Computed values

According to HSE, SrLa4ON4 in Immm has a calculated direct gap E_g^dir of 1.55 eV, a mass per unit volume of 6.47 g/cm3 and a formation energy with respect to competing phases of 18 meV atom⁻¹.
According to r²SCAN, SrSiTeO6 in P6_322 has a calculated energy band gap of 4.21 eV.
At the GGA-PBE level, silicon mononitride in Cmc2_1 shows a shear modulus of elasticity of 90 GPa and a Young's modulus of 228 GPa.
According to r2SCAN+rVV10, Cs3LaI6 in P4_2/m has a mass per unit volume of 4.49 g/cm3, a formation energy with respect to competing phases of -17 meV atom⁻¹ and a cohesive energy (E_coh) of 3.34 eV per atom.
According to GGA-PBE, CsGaS2 in I-42d has a ΔE_f of -1.00 eV per atom.
At the r2SCAN+rVV10 level, SrMgSnF6 in Pmn21 shows a mass per unit volume of 4.30 g/cm3, a formation energy with respect to competing phases of 23 meV atom⁻¹ and a cohesive energy (E_coh) of 4.91 eV per atom.
At the r2SCAN+rVV10 level, Ca3Ni4Ga4 in I-43m shows a ΔE_f of -0.50 eV per atom.
At the r2SCAN+rVV10 level, cesium trichlorochromate(II) in Pm-3m shows a mass per unit volume of 3.86 g/cm3, a cohesive energy (E_coh) of 3.58 eV per atom and a Fermi-level density of states of 0.179 per eV per atom.
At the GGA-PBE level, tetragonal titanium(II) hydride shows a ΔE_f of -0.49 eV per atom. In the lab, TiH2 (I4/mmm) shows a formation enthalpy of -144.3 kJ/mol (298.15 K).
According to HSEsol, thallium calcium bromide in Cmcm has a total magnetic moment per atom of 0.00 Bohr magnetons per atom.
At the DFT (HSE06) level, AgCoF3 in R-3 (start: HSE06) shows an energy gap E_g of the HSE06 starting point for one-shot GW of 2.77 eV.
According to r²SCAN, Sr4Mn2O7 in C2/m has a mass per unit volume of 5.26 g/cm3, a formation energy with respect to competing phases of -25 meV atom⁻¹ and a cohesive energy (E_coh) of 5.34 eV per atom.
According to r²SCAN, KCrS in P4/nmm has a total magnetic moment per atom of 0.00 Bohr magnetons per atom.
At the HSEsol level, Li4GeSe4 in I-42m shows a calculated energy band gap of 3.32 eV.
According to r²SCAN, Cs3YF6 in I4/mmm has a total magnetic moment per atom of 0.00 Bohr magnetons per atom.
According to r2SCAN+U, nickel(II) dichromate in P2_1 has a calculated energy band gap of 2.38 eV.
According to HSE, SrCrSb in P4/nmm has a calculated energy band gap of 0.57 eV.
At the GGA-PBE level, Sc3MgN in Pm-3m shows a ΔE_f of -0.80 eV per atom.
According to r2SCAN0, lanthanum polyphosphate in C222_1 has a ΔE_f of -2.81 eV per atom.
At the r²SCAN level, Fe3Al8 in C2/c shows a calculated energy band gap of 0.00 eV.
According to DD-r2SCANH, vanadia in C2/m has an offset of the lowest direct gap above the band gap computed with DD-r²SCANH of 0.18 eV.
At the r²SCAN level, ScAlSi in I4/mmm shows a total magnetic moment per atom of 0.00 Bohr magnetons per atom.
At the HSE level, Na4SrSeI4 in I4/mmm shows a calculated direct gap E_g^dir of 3.78 eV.
According to r²SCAN, LaTiNbO6 in P312 has a shear modulus of elasticity of 55.6 GPa and a Young's modulus of 148 GPa.